In experiments on V2O5 (Pmmn), the cohesive energy is 5.68 eV per atom (atomization enthalpy at 298 K, from measured heats, thermochemical cycle). In experiments on V2O5 (α, Pmmn), the density is 3.4 g/cm³. We ran r2SCAN+rVV10 on V2O5 (space group C2) and found that its density ρ is 3.76 g/cc, its energy relative to competing phases is 36 meV per atom and its crystal binding energy relative to isolated atoms is 5.88 eV/atom.

We ran r2SCAN on CuMgO2 (space group C2, No. 5) and found that its density ρ is 5.19 g/cc and its crystal binding energy relative to isolated atoms is 4.64 eV/atom.

We ran PBEsol on TiCrIr2 (space group I4/mmm, No. 139) and found that its density ρ is 14.50 g/cc, its energy relative to competing phases is 115 meV per atom and its density of states at the Fermi energy is 0.63 per eV per atom.

When Zn3SnO5 (space group Pmn21) is calculated with r2SCAN+rVV10, the density ρ is 6.26 g/cc, the energy relative to competing phases is 14 meV per atom and the crystal binding energy relative to isolated atoms is 4.28 eV/atom.

When InGaSe (space group P3m1) is calculated with r2SCAN+rVV10, the density ρ is 6.19 g/cc, the energy relative to competing phases is 145 meV per atom, the crystal binding energy relative to isolated atoms is 3.10 eV/atom and the density of states at the Fermi energy is 0.28 per eV per atom.

When YCoMnF7 (space group Cc) is calculated with r2SCAN+U, the density ρ is 4.49 g/cc and the energy relative to competing phases is 38 meV per atom.

We ran r2SCAN+U on InAl2GeO6 (space group R-3, No. 148) and found that its density ρ is 4.85 g/cc.

We ran r2SCAN+U on YCuFeO4 (space group P2/m, No. 10) and found that its density ρ is 5.24 g/cc and its energy relative to competing phases is 54 meV per atom.

We ran r2SCAN+rVV10 on InHfTe3 (space group C2/m) and found that its density ρ is 6.78 g/cc, its crystal binding energy relative to isolated atoms is 4.02 eV/atom and its density of states at the Fermi energy is 0.307 per eV per atom.

When LuGaO (space group P21/c, No. 14) is calculated with r2SCAN, the density ρ is 8.93 g/cc, the energy relative to competing phases is 97 meV per atom, the crystal binding energy relative to isolated atoms is 5.61 eV/atom and the density of states at the Fermi energy is 0.16 per eV per atom.

We ran r2SCAN+rVV10 on LaSbAs2 (space group Cm, No. 8) and found that its density ρ is 6.48 g/cc, its energy relative to competing phases is 22 meV per atom, its crystal binding energy relative to isolated atoms is 4.20 eV/atom and its density of states at the Fermi energy is 0.01 per eV per atom.

When Nb3Co5B2 (space group P4/mbm, No. 127) is calculated with r2SCAN, the density ρ is 8.54 g/cc, the energy relative to competing phases is 56 meV per atom, the crystal binding energy relative to isolated atoms is 5.84 eV/atom and the density of states at the Fermi energy is 0.57 per eV per atom.